* TiOF2·2H2O (#4): G0W0@r2SCAN theoretical electronic energy gap E_g in the G0W0 approximation 5.77 eV
* CsNdTe2 (P63/mmc): G0W0@r2SCAN (remark: 4f levels left out) theoretical electronic energy gap E_g in the G0W0 approximation 2.63 eV
* Li2HgCl4 (#65): G0W0@r2SCAN theoretical electronic energy gap E_g in the G0W0 approximation 4.61 eV
* zirconium tungstomolybdate (#4): G0W0@r2SCAN theoretical electronic energy gap E_g in the G0W0 approximation 3.18 eV